First-principles data

compound; symmetry; system; functional; remark; result
Al3Ru2; I4/mmm; tungsten substituting for ruthenium (W_Ru); RPBE on r2SCAN geometries; not checked against measurements; heat of solution of tungsten (references: bulk W and bulk Ru) 2.34 eV
clean Ru(0001); -; "band of the twist of CH2 bonded to C and three Ru (mixed with the rock of CH3 bonded to C; 2 modes per cell) at the reacting site after the step ZnEt* → Zn* + Et* (earlier: ZnEt2 dissociates at its bond to Et), computational cell 1.0 nm² in area"; r2SCAN+rVV10; "not checked against measurements; the product may have lower forms"; per-cell infrared absorption intensity for light polarized normal to the surface 0.0 km/mol
AlGa3P4; P-43m; interstitial potassium (K_i), atomically ordered alloy; DD-RSH-CAM; -; d_min(K–Al), q = +1 2.63 Å
AsGa; -; calcium substituting for gallium (Ca_Ga), lowest-energy structure taken separately for each charge; HSE06; -; "E_f(strained) − E_f(unstrained) for q = -1 at EF = E_VBM, hydrostatic ΔV/V0 = -1.5% 147 meV; E_f(strained) − E_f(unstrained) for q = -1 at EF = E_VBM, hydrostatic ΔV/V0 = +1.5% -145 meV; ΔE_form (-2% biaxial strain, (001) plane, q = -1, EF at VBM) 122 meV; ΔE_form (+2% biaxial strain, (001) plane, q = -1, EF at VBM) -378 meV; strain-induced shift in formation energy for charge state q = -1 with EF at the valence band maximum, uniaxial stress along [110], ε = -1% -9 meV; strain-induced shift in formation energy for charge state q = -1 with EF at the valence band maximum, uniaxial stress along [110], ε = +1% -93 meV"
Zr in place of one Si atom in the top plane of the Co/Si-terminated CoSi2(110) surface; -; -; rev-vdW-DF2; -; "height h of Zr above the top atoms of the bare surface 0.34 Å; distance of Zr from the ideal lattice position 0.41 Å; r(Zr–nearest Co) 2.52 Å; r(Zr–nearest Si) 2.76 Å; net Bader charge of Zr 1.36 e; largest host-lattice atomic displacement u_max 0.35 Å"
an extra Na atom in amorphous Ta4N5; -; relaxed from the largest voids, mean over sites; PBEsol on r2SCAN geometries; "the same calculation in r2SCAN missed its lab check; a learned potential made the glass; the glass settled further at some sites; an estimate, as the glass settled further at some sites; single hops understate the barrier to diffusion"; insertion energy at the transition state of the easiest hop, with respect to bulk Na 2.12 eV
hydroxylated β-Ga2O3(010) surface with 5.8 terminal and 5.8 bridging OH groups per nm²; -; "surface O atom (bonded to 2 H and Ga; donating 2 H bonds to O; 0.5 Å below the adsorbate-free surface's top heavy atom) beside the adsorbed product of the step O-GaMe2* → O-Ga(CH2)* + CH4 (earlier: GaMe3 binds at O-H and loses Me as CH4), coverage 0.73 × 10¹⁴ cm⁻²"; HSE06 ΔSCF on r2SCAN+rVV10 geometries; "its lab check passed, but had no case like this; the product may have lower forms"; "EB(O 1s) (adsorbate-free surface E_vac = 0, calibrated to one experimental line) 537.89 eV; O 1s relative binding energy (substrate line set to zero) 2.13 eV"
a-InGaO (In:Ga = 2:1); -; "In atom (bonded to 6 O; 3.22 Å from the defect) at an O vacancy (charge +2; the missing O was bonded to 2 In and 1 Ga; nearest metals Ga at 2.6 Å, In at 2.6 Å, In at 2.8 Å, In at 3.2 Å and In at 3.4 Å)"; r2SCAN; "not checked against measurements; a learned potential made the glass; includes a lasting rearrangement of the glass; without the cell's charged background, about 0.2 eV higher per unit of positive charge; with the core hole its sign may differ"; "initial-state In 1s core-level shift (CLS) from the mean In binding energy in the defect-free film 0.47 eV; initial-state In 1s core-level binding energy shift relative to the same atom in the defect-free structure 0.02 eV"